| formula | symmetry | case | theory | remark | result | expt. |
|---|---|---|---|---|---|---|
| (1 0 0) Co₅Pt₂ surface | C2/m | 8.0 Å slab | HSE06 | - | magnetization M 1.64 Bohr magnetons per atom | - |
| SrMgSe2 | R-3m | - | mTASK | - | calculated largest E_g near the Fermi energy 4.159 eV; calculated HOMO-LUMO gap 4.159 eV | - |
| (112̄0) rock-salt SnTe surface | Fm3̄m | 4.4 Å slab | vdW-DF2 | - | electron affinity (EA) 4.10 eV | SnTe (cubic, Fm-3m): electron affinity 4.5 eV (298 K) |
| low-temperature orthorhombic NaCN | Pmmn | (001) surface, 9.7 Å film | r2SCAN | - | electron affinity (EA) 2.50 eV | - |
| Cu₂Ta | P6/mmm | - | EAM (force field) | - | lowest Γ-point phonon frequency excluding acoustic modes (imaginary reported as negative) -27.84 1/cm | - |
| Ag₂InZn | I4/mmm | - | r2SCAN | - | calculated energy gap 0.00 eV | - |
| (1 0 0) MgNi₂P₂ surface | I4/mmm | 5.7 Å slab | r2SCAN | - | surface energy per unit area 1.16 J/m2 | - |
| As₂La₆P₃Se | P1̄ | substitutional Sn on the As site, 1/6 substitution | PBEsol | doubtful: the average over energy may be far from the value at the Fermi level itself, and can even change the other way | density of states N(E) averaged over approximately E_F ± 0.4 eV 0.257 states/eV per atom | - |
| In3Ga5P7As | Pmm2 | - | AM05 | - | calculated largest E_g near the Fermi energy 0.983 eV; calculated HOMO-LUMO gap 0.983 eV | - |
| Pd₂Pt₃ | - | (110) film, ~8 Å thick ({100} of the parent cubic lattice), outermost Pd replaced by Ni | HISS | - | density of states N(E) averaged over approximately E_F ± 0.2 eV 0.355 states/eV per atom; spin polarisation near the Fermi level -43.02 %; highest spin moment of any atom 1.658 μ_B | - |
| ZrIrGa2 | Cmcm | - | SevenNet-l3i5 (machine-learned potential) | - | Voigt–Reuss–Hill shear modulus 14.35 GPa; Young's modulus E in the Hill approximation 41.68 GPa; Poisson's ratio ν_H in the Hill approximation 0.452; longitudinal wave speed c_L in a polycrystal 3.983 km s⁻¹; polycrystalline shear wave velocity 1.181 km s⁻¹; Debye temperature derived from elastic moduli 155.7 K | - |
| Br₃CaIn | Cmcm | - | HSE06 | - | calculated lowest direct bandgap 4.191 eV | - |